Ta8Nb2Ge5 in C2/m by r2SCAN+rVV10 -> formation energy 0.0 eV/atom
W<sub>8</sub>CoPdSi<sub>2</sub> in P422 by SevenNet-0 (machine-learned potential) -> shear modulus (Hill average) 59.88 GPa, Young's modulus (Hill average) 166.9 GPa, elastic constant C11 343.5 GPa, elastic constant C12 269.3 GPa, elastic constant C13 202.6 GPa, elastic constant C33 337.1 GPa